Computed values

## phenakite-type dilithium tetrafluoroberyllate
r2SCAN shifted to the HSE06 gap results
n(0): 1.32
ε_∞: 1.73
refractive index at 589 nm: 1.32
Δn(λ → ∞): 0.002
589 nm birefringence: 0.002
V_d: 130
expt.: refractive index = 1.3 (rhombohedral), size of the birefringence = 0.006 (rhombohedral)

## LaCrO4F [C2/m]
r2SCAN shifted to the HSE06 gap results
n(0): 1.90
ε_∞: 3.62
refractive index at 589 nm: 1.97
Δn(λ → ∞): 0.099
589 nm birefringence: 0.111
V_d: 19

## Cs3VBr7 [P4/mbm]
r2SCAN+U+rVV10 shifted to the HSE06 gap results
n(0): 1.99
ε_∞: 3.98
refractive index at 589 nm: 2.24
Δn(λ → ∞): 0.016
589 nm birefringence: 0.178
E_onset (direct absorption, α = 1/μm): 1.81 eV

## C12H28N6NiS2 [P-1]
r2SCAN+rVV10 shifted to the HSE06 gap results
n(0): 1.68
ε_∞: 2.83
refractive index at 589 nm: 1.71
Δn(λ → ∞): 0.228
589 nm birefringence: 0.248
V_d: 44

## DyBi2O4Cl [P4/mmm]
r2SCAN shifted to the HSE06 gap results
n(0): 2.22
ε_∞: 4.92
refractive index at 589 nm: 2.30
Δn(λ → ∞): 0.084
589 nm birefringence: 0.077
E_onset (direct absorption, α = 1/μm): 2.91 eV

## CsPbSeF [R-3m]
r2SCAN shifted to the HSE06 gap + SOC results
n(0): 2.48
ε_∞: 6.16
refractive index at 589 nm: 2.62
Δn(λ → ∞): 0.463
589 nm birefringence: 0.429
E_onset (direct absorption, α = 1/μm): 1.80 eV

## Ba3LaInSe6 [R-3c]
r2SCAN+rVV10 shifted to the HSE06 gap results
n(0): 2.50
ε_∞: 6.23
refractive index at 589 nm: 2.70
Δn(λ → ∞): 0.074
589 nm birefringence: 0.098
E_onset (direct absorption, α = 1/μm): 2.65 eV

## K2YBiTe4 [P2/m]
r2SCAN shifted to the HSE06 gap + SOC results
n(0): 2.98
ε_∞: 8.89
refractive index at 589 nm: 3.85
Δn(λ → ∞): 0.400
589 nm birefringence: 1.023
E_onset (direct absorption, α = 1/μm): 1.57 eV

## IrSi3P3 [P21]
r2SCAN shifted to the HSE06 gap results
n(0): 3.59
ε_∞: 12.9
refractive index at 589 nm: 4.15
Δn(λ → ∞): 0.062
589 nm birefringence: 0.141
E_onset (direct absorption, α = 1/μm): 2.33 eV

## Rb2KPb2F7 [C2/m]
r2SCAN shifted to the HSE06 gap results
n(0): 1.59
ε_∞: 2.52
refractive index at 589 nm: 1.61
Δn(λ → ∞): 0.015
589 nm birefringence: 0.015
V_d: 34

## CsNaCeO3 [P2_1/m]
r2SCAN shifted to the HSE06 gap results
n(0): 1.81
ε_∞: 3.29
refractive index at 589 nm: 1.86
Δn(λ → ∞): 0.126
589 nm birefringence: 0.143
V_d: 25

## NaCaVO4 [Cmcm]
r2SCAN shifted to the HSE06 gap results
n(0): 1.84
ε_∞: 3.40
refractive index at 589 nm: 1.88
Δn(λ → ∞): 0.068
589 nm birefringence: 0.073
V_d: 31

## Ag5SbS4Cl2 [Amm2]
r2SCAN shifted to the HSE06 gap results
n(0): 2.47
ε_∞: 6.11
refractive index at 589 nm: 2.87
Δn(λ → ∞): 0.066
589 nm birefringence: 0.097
E_onset (direct absorption, α = 1/μm): 1.97 eV

## CuBC4N4 (copper(I) tetracyanoborate) [P-43m]
r2SCAN shifted to the HSE06 gap results
n(0): 1.75
ε_∞: 3.07
refractive index at 589 nm: 1.80
V_d: 22
E_onset (direct absorption, α = 1/μm): 4.99 eV
calculated absorption onset relative to the band gap: 0.15 eV

## C10H12Cu2N10O2 [P21/c]
r2SCAN+rVV10 shifted to the HSE06 gap results
n(0): 1.74
ε_∞: 3.04
refractive index at 589 nm: 1.78
Δn(λ → ∞): 0.323
589 nm birefringence: 0.352
V_d: 25

## Na2Li2B2O5 [Cmcm]
r2SCAN shifted to the HSE06 gap results
n(0): 1.55
ε_∞: 2.40
refractive index at 589 nm: 1.56
Δn(λ → ∞): 0.088
589 nm birefringence: 0.092
V_d: 68